DFT results

| Formula | Symmetry | System | Method | Remark | Result |
|---|---|---|---|---|---|
| rutile tin(IV) oxide | - | Zn at the Sn position paired with Nb at the Sn position (Zn(Sn)–Nb(Sn)), most stable geometry for each charge state | DD-r²SCAN | the supercell may bias an open shell's anisotropy; not checked against measurements | P_min (q = 0), lowest principal value of the elastic dipole tensor Pij (P > 0 for expansion) -5.7 eV; middle principal value of the elastic dipole tensor Pij at q = 0 (positive = expands the crystal) -2.7 eV; elastic dipole tensor, max. principal value (q = 0, > 0 for expansion) 8.7 eV |
| bixbyite diindium trioxide | Ia-3 | native O interstitial paired with Hf at the In position (O(i)–Hf(In)), most stable geometry for each charge state | hybrid DFT (HSE06) | not checked against measurements | minimum principal component of the elastic dipole tensor, charge state +1, Fermi level at the valence band maximum (positive for expansion) 4.9 eV; second-largest principal value of the elastic dipole tensor Pij at q = +1 with the Fermi level at the valence band edge (positive sign for expansion) 6.4 eV; highest elastic dipole principal value for the defect with charge +1, Fermi level at the top of the valence band (expansion positive) 10.0 eV |
| diamond-cubic germanium | Fd-3m | In on a lattice site paired with As on a lattice site (In(Ge)–As(Ge)), most stable geometry for each charge state | hybrid DFT (HSE06) | - | P_min (q = 0), lowest principal value of the elastic dipole tensor Pij (P > 0 for expansion) 4.9 eV; middle principal value of the elastic dipole tensor Pij at q = 0 (positive = expands the crystal) 5.5 eV; elastic dipole tensor, max. principal value (q = 0, > 0 for expansion) 5.5 eV |
| wurtzite gallium mononitride | - | Li at an interstitial site paired with Fe at the Ga position (Li(i)–Fe(Ga)), most stable geometry for each charge state | hybrid DFT (HSE06) | not checked against measurements | P_min (q = 0), lowest principal value of the elastic dipole tensor Pij (P > 0 for expansion) 7.7 eV; middle principal value of the elastic dipole tensor Pij at q = 0 (positive = expands the crystal) 9.1 eV; elastic dipole tensor, max. principal value (q = 0, > 0 for expansion) 9.8 eV |